Calculated properties

When the Co-Pt-Mn compound Co2Pt3Mn4 (C2/m, monoclinic) is calculated with PBEsol, the formation energy per atom is 0.0 eV per atom.
When Tl2PtCl5Br (I4mm) is calculated with BEEF-vdW (remark: doubtful), the mh* (harmonic average over directions) is 1.695 m0.
We ran N12 on a sheet of ScSbSe2Te (Cm) (1 layer) (remark: doubtful: it includes the strain energy of another functional's geometry) and found that its formation energy per atom is -0.8 eV per atom.
When the (100) surface of Au4In (I4/m) (13.2 Å film) is calculated with HSE06, the calculated bandgap energy is 0.0 eV.
We ran sX-LDA on an As-on-S substitution (As_S) in a sheet of ordered GaSe0.5S0.5 (1 in 8) and found that its calculated max. energy gap near EF is 1.415 eV, its calculated HOMO-LUMO gap is 0.784 eV, its net spin magnetization integrated over the cell is 1 Bohr magnetons and its max. atomic spin moment ms is 0.326 Bohr magnetons.
We ran WC on a neutral In self-interstitial (In_i) in ordered In0.125Al0.875N (Cm, monoclinic) (32-atom cell, from the pure elements) (remark: doubtful: it includes the strain energy of another functional's geometry) and found that its formation enthalpy is 11.1 eV.
When a Rh-on-Pt substitution (Rh_Pt) in Pt-Cu-Al compound Pt2CuAl (P4/mmm, tetragonal) (1 in 16) is calculated with HSE06, the average DOS within approximately ±0.4 eV of the Fermi level is 0.182 states/eV per atom.
When a P-on-O substitution (P_O) (site 1 of 3) in Mg5ZnO6 (magnesium zinc oxide) (R32, rhombohedral) (1 in 24) is calculated with HSE06 (remark: doubtful: it includes the strain energy of another functional's geometry), the ΔE_sub is 8.8 eV.
When a Zn-on-Cu substitution (Zn_Cu) in orthorhombic CuGeO3 (1 in 6) is calculated with r2SCAN+rVV10 (remark: not the ground state; doubtful), the net spin magnetization integrated over the cell is 5 Bohr magnetons.
We ran r2SCAN+rVV10+SOC on a Pb-on-Bi substitution (Pb_Bi) in Ba-Pd-Bi compound BaPd4Bi2 (P4_2/mnm, tetragonal) (1 in 8) and found that its average DOS within approximately ±0.4 eV of the Fermi level is 0.536 states/eV per atom.
When Ca2AlCrF10 (calcium aluminum chromium fluoride) (P-1, triclinic) is calculated with SevenNet-0+D3(BJ) (machine-learned potential), the cell volume per atom is 14 A^3/atom.
We ran optPBE-vdW on a (110) slab of CaScSe2 (calcium scandium selenide) (P4/mmm, tetragonal) (14.0 Å film) and found that its calculated bandgap energy is 0.0 eV.